DFT results

W at the Ta position in tetragonal TaRuPt2 in P4/mmm (1 in 8) was studied in r2SCAN, where its substitution energy equals 1.96 eV.

Within r²SCAN+SOC, Na at the Nb position (site 2 of 2) in monoclinic NbTe2 (1 in 9) (remark: doubtful: it includes the strain energy of another functional's geometry) is found to have a substitution energy of 1.58 eV.

Sb at the Te position (site 6 of 7) in trigonal ordered NbWSe0.5Te3.5 in P3m1 (1 in 21) was studied in rev-vdW-DF2, where its substitution energy equals 1.25 eV.

Ag at the Pd position in monoclinic Cs2PdSb2 in C2/c (1 in 6) was studied in MACE-MPA-0 (machine-learned potential), where its substitution energy equals 0.86 eV.